Calculated properties

Ge in Fd-3m, ordered alloy with silicon at a site fraction x = 1/2 on the germanium sublattice, neutral GeSi supercell, space group F-43m; RPBE; mean lattice parameter ⟨a⟩ (host-cell basis) 5.639 Å
thermal ALD of Ru on Ru(10-15) from Ru(tmm)(CO)3, then H2O, doses: 10 Pa for 2 s then 100 Pa for 10 s, with 5 s purges, tmm: trimethylenemethane; a mean-field microkinetic model on RPBE//rev-vdW-DF2 (worse than guessing on published processes) (remark: this model missed its lab check; every site acts as a step edge in the model; the precursor already loosens a ligand as it lands; the model has no sink for the precursor's carbon, so any that stays limits growth; no growth of Ru, with solid C favoured; that may be false, as this functional puts deposition too far uphill); net growth per cycle (GPC) of Ru at 200 °C 0.00 atoms/nm²
β-Ga2O3 in C2/m, As on O's site, on the O site with 4 Ga neighbours at a mean 2.01 Å, net spin 0 μB at charge +3 and 1 μB at charge +2, in a metastable form at charge +2; r2SCAN (remark: it has rearranged away from the named sites; one charge is never the lowest (negative U); the host also self-traps holes; such energies were too low in their lab check); E$_{em}$ for hole capture at q = +2 (vertical, if radiative) 0.77 eV
SiC (polytype 3C, space group F-43m, dopant P, Si-site dopant occupancy 3.12%, concentration 1.5×10²¹ cm⁻³), periodic neutral impurities, r2SCAN lattice of the undoped host, spin-orbit coupling neglected; r2SCAN (remark: not checked against measurements); ε$_F$ − ε$_c$ for the undoped host with a jellium background at matched electron concentration 0.644 eV
bare Mo(110) versus 4H-SiC(0001), with one OH on each top Si atom, initial uptake of MoCl5 after the inhibitor (dimethylamino)trimethylsilane (100 Pa; a full layer wherever it stays), precursor supplied at 10 Pa; transition-state theory on r2SCAN+rVV10 (no better than guessing on published processes) (remark: this method missed its lab check on sticking probabilities; first steps on ideal surfaces, not a film's selectivity; this approach missed its lab check on selectivity; uptake on Mo(110) may be too high; uptake on hydroxylated SiC may be too high); decades of uptake selectivity, Mo(110) over hydroxylated SiC, at 250 °C 8.4; decades of uptake selectivity, Mo(110) over hydroxylated SiC, at 400 °C 7.9; decades of uptake selectivity, Mo(110) over hydroxylated SiC, at 550 °C 7.6
amorphous SiO2 with one OH group to six Si (modelled as Si36O75H6), reaction Si-O + HCl → Si-Cl + H-O of one molecule with one Si-O bond, at one 1.59 Å bond picked as typical, with the attacked Si bonded to 4 O, and the leaving O to 2 Si at an angle of 172° to the bond, before the molecule comes; r2SCAN+rVV10 (remark: the glass is a bond-switching model); net atomic charge on the attacked Si (Bader) 3.27 e; net Bader charge on the departing O -1.64 e
gas-phase dissociative ionization e⁻ + TaMe5 → TaMe4 + CH3⁺ + 2 e⁻; CCSD(T)//ωB97X-D3(BJ) (remark: not checked against measurements; a structure keeps a stray imaginary mode); thermodynamic threshold energy at 0 K 12.22 eV
reaction MoH2Cp2* + H* → MoHCp2* + H2* on Mo(110) precovered with 11.4 H per nm², in-plane cell area 1.75 nm²; harmonic transition-state theory on r2SCAN+rVV10//rev-vdW-DF2 (remark: the same calculation in rev-vdW-DF2 missed its lab check on clean surfaces' barriers; an adsorbed state may be short-lived; the barrier may be far too high, as the path may not begin at the reactant's lowest pose; may be too fast, as any rise to the separated fragments isn't counted); lg(k$_f$/s⁻¹) at 200 °C, site-normalised, unit coverages -22.4; lg(k$_f$/s⁻¹) at 300 °C, site-normalised, unit coverages -16.0; lg(k$_f$/s⁻¹) at 400 °C, site-normalised, unit coverages -11.6